Simulation summary

crystal	symmetry	method	heat of formation [eV/atom]
Cs2NiCdH6	Fm-3m	r2SCAN	-0.16
C<sub>8</sub>H<sub>12</sub>S<sub>2</sub>	Cmce, No. 64	r2SCAN+rVV10	-0.03